Calculated properties

[GGA-PBEsol] CoPdPt3Ni4 [Fmm2]: magnetic moment per atom = 0.69 μB per atom
[AM05] PtNiO₃ [R3̄, #148], (112̄0) surface plane, 7.7 Å thick film (remark: not the ground state): magnetic moment per atom = 0.27 μB per atom
[r²SCAN] Ga₂NiRh₃ [P3̄m1, #164], (112̄0) surface plane, 6.3 Å thick film: magnetic moment per atom = 0.33 μB per atom
[r²SCAN] SnFe₅ [P3̄m1, #164], (101̄0) surface plane, 14.2 Å thick film: magnetic moment per atom = 2.25 μB per atom